Simulation summary

formula	symmetry	system	functional	remark	result
TiBe	Pm3̄m	r2SCAN lattice parameters and atomic positions	HSE06 hybrid DFT	it may really have a gap in this method	G/A (ballistic) across (001) 0.235 ×10¹⁵ S/m²; G/A (ballistic) across (110) 0.236 ×10¹⁵ S/m²; G/A (ballistic) across (111) 0.237 ×10¹⁵ S/m²
TlCu4Se3	P4/mmm	r2SCAN structure	r²SCAN + SOC	-	G/A (ballistic) across (001) 0.100 ×10¹⁵ S/m²; G/A (ballistic) across (100) 0.289 ×10¹⁵ S/m²; G/A (ballistic) across (110) 0.280 ×10¹⁵ S/m²; G/A (ballistic) across (101) 0.273 ×10¹⁵ S/m²; G/A (ballistic) across (111) 0.272 ×10¹⁵ S/m²